First-principles data

NbScSe4 (space group P-6m2, #187), +2.4% biaxial strain parallel to (0001), zero out-of-plane strain by PBE+D3(BJ) (remark: doubtful) -> E(ε) − E(0) 10.36 meV atom⁻¹
PbHfBa2O6 (space group P4/mmm, #123), (001)-plane biaxial strain: +3% by DFT (LDA) -> E(ε) − E(0) 26.77 meV atom⁻¹, average in-plane stress (σxx + σyy)/2 (tensile > 0) 9.265 GPa
monoclinic NaOH, (001)-plane biaxial strain: -1% by DFT-r2SCAN -> E(ε) − E(0) 0.749 meV atom⁻¹, average in-plane stress (σxx + σyy)/2 (tensile > 0) -1.187 GPa
CsCl-type FeTi, (001)-plane biaxial strain: +3.6% by PET-OMat-S (machine-learned potential) -> E(ε) − E(0) 38.33 meV atom⁻¹, average in-plane stress (σxx + σyy)/2 (tensile > 0) 12.69 GPa
ordered Sn0.25Si0.25Ge0.5 (space group P3m1, #156), uniaxial strain ∥ [1-100]: +3% by GFN1-xTB (tight binding) -> E(ε) − E(0) 5.298 meV atom⁻¹, uniaxial stress σ (positive in tension) 2.227 GPa
ordered HfS0.5Se1.5 (space group P-3m1, #164), (0001)-plane biaxial strain: -1% by PBE+D3(BJ) -> E(ε) − E(0) 2.328 meV atom⁻¹, average in-plane stress (σxx + σyy)/2 (tensile > 0) -1.545 GPa
Ti4Co5Ni (space group P4/mmm), +0.5% biaxial strain in the (110) plane by PET-OMat-S (machine-learned potential) -> E(ε) − E(0) 0.576 meV atom⁻¹, average in-plane stress (σxx + σyy)/2 (tensile > 0) 1.414 GPa
Sn4SSe3 (space group Pm), +1% uniaxial strain along [001] by rev-vdW-DF2 -> E(ε) − E(0) 0.376 meV atom⁻¹, uniaxial stress σ (positive in tension) 0.467 GPa
CoFeB (space group Ima2, #46), (001)-plane biaxial strain: +0.75% by PET-OMat-S (machine-learned potential) -> E(ε) − E(0) 1.333 meV atom⁻¹, average in-plane stress (σxx + σyy)/2 (tensile > 0) 3.165 GPa
LiF2H (space group R-3m), +1% biaxial strain in the (0001) plane by SCAN -> E(ε) − E(0) 0.048 meV atom⁻¹, average in-plane stress (σxx + σyy)/2 (tensile > 0) 0.922 GPa
SnGeSiN4 (space group Cm, #8), (001)-plane biaxial strain: -0.5% by PET-OMat-S+D3(BJ) (machine-learned potential) -> E(ε) − E(0) 0.875 meV atom⁻¹, average in-plane stress (σxx + σyy)/2 (tensile > 0) -2.716 GPa
ordered Sn0.5Ge2.5N4 (space group Pm, #6), applied [001]–[010] shear of +5.4% by DFT-PBEsol -> E(ε) − E(0) 6.975 meV atom⁻¹, tangential stress 3.156 GPa